Simulation summary

* Sn(NMe2)4 adsorbed on Ge(100)-(2×1), with one OH and one H on each dimer, and every OH on the same side of the row, coverage 0.78 × 10¹⁴ cm⁻², molecular state: r2SCAN+rVV10 (remark: not checked against measurements; at best metastable, as a reacted form is lower in r2SCAN+rVV10) E_ads (negative for stable adsorption) -1.16 eV
* wurtzite Al0.75Sc0.25N with substitutional Hf (4.17% of cations) and substitutional C (4.17% of anions), zero stress, single Al34Sc12Hf2C2N46 SQS, lowest-energy unconstrained switching path found, 48 f.u. reversed: r2SCAN (remark: not checked against measurements) energy barrier for polarization reversal 60.7 meV per formula unit
* SiO2(101) (α-cristobalite, 4.9 single silanols/nm²), band of the Si-O stretch of OH bonded to Si (mixed with the motion of the slab's own bonds; the lower in wavenumber of 2 such; 2 modes per cell) at the reacting site after the step O-H* + SiMe3(NC4H8) → O-SiMe2(NC4H8)* + CH4, lateral cell size 1.6 nm²: rev-vdW-DF2 (remark: the product may have lower forms) average length of the stretching bonds 1.643 Å
* amorphous In-Ga-O with In:Ga = 1:2, Ga atom (bonded to 4 O; 3.46 Å from the defect) at an O vacancy holding two H (charge +2; as one H on metal and a hydroxyl; the missing O was bonded to 3 Ga; nearest metals Ga at 1.8 Å, Ga at 2.3 Å, Ga at 2.7 Å, Ga at 3.0 Å and Ga at 3.0 Å): r2SCAN (remark: not checked against measurements; a learned potential made the glass; without the cell's charged background, about 0.2 eV higher per unit of positive charge; with the core hole its sign may differ) Ga 1s BE shift (initial state only) vs. mean Ga BE of the defect-free film -0.04 eV, ΔEB(Ga 1s, initial state) with respect to the same site in the defect-free cell -0.02 eV